Simulation summary

With r²SCAN, we obtain for ordered Ge₀.₂₅Si₀.₇₅C in P-4m2, No. 115 (+3% uniaxial strain along [001], other dimensions held) a mean NN distance of 1.918 Å, a shortest Ge nearest-neighbour distance of 1.977 Å and a longest Ge bond length in the first coordination shell of 1.977 Å.
With r²SCAN, we obtain for K₂RbFrOBr₂ in I4mm, No. 107 (on the lattice of FrRbK2OI2) a mean NN distance of 2.962 Å and an avg. NN distance at the Br site (9 neighbors) of 3.797 Å.
With GGA-PBEsol, we obtain for In₂CdS₄ in I-4, No. 82 (on the lattice of CdGa2S4) a mean NN distance of 2.441 Å and an avg. NN distance at the In site (4 neighbors) of 2.439 Å.
Calculations on Pb3Ge5 in Amm2 (on the lattice of Sn3Ge5) with r²SCAN yield a mean NN distance of 2.541 Å and an avg. NN distance at the Pb site (4 neighbors) of 2.708 Å.